Calculated properties

Q: What does transition-state theory on RPBE with r2SCAN+rVV10's prefactor give for an isolated Ir adatom on Ir(111) with 0.25 ML of Ta substituted into the surface layer (remark: not checked against measurements; the added element's arrangement is assumed)?
A: The hop frequency per pathway in the easiest direction at 25 °C is 47 s⁻¹, the hop frequency per pathway in the easiest direction at 100 °C is 6800 s⁻¹, the hop frequency per pathway in the easiest direction at 250 °C is 2e+06 s⁻¹ and the hop frequency per pathway in the easiest direction at 400 °C is 4.6e+07 s⁻¹.

Task: estimate the r2SCAN molecular dynamics result for one impact of a neutral 5 eV O atom on bare m-HfO2(-111) surface (incident along the normal, aimed at a point 0.1 Å from the highest Hf atom, on a line that passes 1.69 Å from O at the top and 0.10 Å from Hf 0.9 Å below the top, slab at 0 K, at the moment of the greatest force on the projectile) (remark: the total energy wasn't well conserved; one trajectory, not a mean).
Answer: E_kin,proj 0.45 eV

Task: estimate the PBE0-D3(BJ) result for the gas-phase reaction YCp2(NMe2) → YCp2 + NMe2 (remark: not checked against measurements).
Answer: bond dissociation enthalpy at 298 K 337.8 kJ mol⁻¹ and entropy of reaction at 298 K and 1 bar 201 J/(mol K)

Q: What does HSE06 give for interstitial Al in wurtzite AlN (P63mc) (charge 0, spin 1/2, about Cs symmetry, nucleus: Al with 3 N at 1.85 to 2.00 Å and 6 Al at 2.30 to 2.57 Å, part of the defect, 2.3 Å from the atom with the most spin)?
A: The aluminum-27 nuclear quadrupole coupling eQV_zz/h is -23.5 MHz, the quadrupolar asymmetry parameter ηQ is 0.72, the spin density integrated over the atom's Voronoi cell is 0.165 electrons, the integrated s spin density inside the atomic PAW sphere is -0.002 electrons, the p-orbital spin population in the atom's PAW sphere is 0.038 electrons and the d-orbital spin population in the atom's PAW sphere is 0.028 electrons.

Q: What does ωB97M-V//ωB97X-D3(BJ) give for gaseous Mo(CO)5(N2) (name: pentacarbonyl(dinitrogen)molybdenum) (remark: not checked against measurements)?
A: The electron affinity at the fixed neutral geometry is 0.22 eV, the adiabatic electron affinity for forming the anion as weakly bound fragments is 1.05 eV and the anion VDE (anion is a weakly bound complex of fragments) is 2.07 eV.

Task: estimate the r2SCAN+rVV10 result for 12.5 cat.% Y + 6.25 cat.% Ti co-doped tetragonal Hf0.5Zr0.5O2 (P42/nmc) with compensating O vacancies on 3.12% of O sites (fully relaxed Hf13Zr13Y4Ti2O62 supercell, one special quasi-random structure) (remark: this method missed its lab check; the tetragonal cell is distorted, and is tetragonal only on average).
Answer: ΔE relative to the polar Pca2_1 phase -20.9 meV per formula unit

Q: What does TASK on r2SCAN+rVV10 geometries give for ferroelectric t-PbTiO3(001) (P4mm) between (001)-oriented palladium plates with no voltage across them (16 cation planes thick, ending in TiO2 below and PbO above, fcc Pd strained to fit the film, abrupt single-domain model) (remark: not checked against measurements; carriers spilled into the film in r2SCAN+rVV10, so barriers and fields reflect a pinned band edge, not the interface)?
A: The Δ[(φn,top + φn,bottom)/2] between polarization states (up − down) is 0.22 eV.

Task: estimate the r2SCAN result for O_i in amorphous Ga2O3 (at the position where it settles into a peroxide moiety at charge 0, one O bridging Ga atoms at 1.92 and 2.08 Å, the other bridging Ga atoms at 1.89 and 2.10 Å) (remark: a learned potential made the glass; not checked against measurements, and a related check on crystals missed; a single hole may be bound too weakly; one site in one model; includes a lasting rearrangement of the glass).
Answer: (-/2-) CTL below the CBM 1.55 eV and (-/2-) CTL above the VBM 0.95 eV

Q: What does r2SCAN give for Pd (Fm-3m) (in tension along [110], other stresses relaxed) (remark: a lower, probably false magnetic state was set aside; run without spin, though a magnetic state lies lower at the highest stress)?
A: The transverse strain along [001] at 8.1% tensile strain is -7.9 %, the transverse strain along [001] at 8.8% tensile strain is -8.4 %, the transverse strain along [001] at 9.4% tensile strain is -8.9 %, the transverse strain along [001] at 10% tensile strain is -9.5 %, the transverse strain along [001] at 10.6% tensile strain is -10.0 % and the transverse strain along [001] at 11.2% tensile strain is -10.6 %.

Q: What does rev-vdW-DF2 give for the reaction Ni(iPr-dad)2* → Ni(CH3CH(CH3)NCHCHNC(CH3)CH3)(iPr-dad)* + H* on Al/Ni-terminated NiAl(110) (iPr-dad: 1,4-diisopropyl-1,4-diazabutadiene)?
A: The C-H bond length in the transition state (breaking bond) is 1.90 Å, the absolute value of the transition-state imaginary frequency, frozen slab is 248 cm^-1, the net Bader charge of the adsorbate at the transition state is -0.28 e and the ZPE difference between transition state and initial state is -0.17 eV.

Q: What does rev-vdW-DF2 give for Ru(CH2CHCCH2)(PhEt) adsorbed on Ru(10-15) (PhEt: ethylbenzene) (remark: some starts fell apart, so it may be short-lived)?
A: The shortest Ru_ads–Ru_surf distance is 2.50 Å, the shortest adsorbate-to-substrate C–Ru bond distance is 2.16 Å, the shortest adsorbate-to-substrate H–Ru bond distance is 1.97 Å, the maximum Ru–C bond distance in the adsorbate is 2.28 Å, the maximum C–C bond distance in the adsorbate is 1.53 Å and the C–H bond length in the adsorbate is 1.15 Å.

Q: What does RPBE give for an aluminum vacancy on the (210) face of fcc aluminum (bulk-terminated surface) (remark: not checked against measurements; this ideal face wouldn't be stable in equilibrium)?
A: The formation energy with respect to the bulk is 0.03 eV.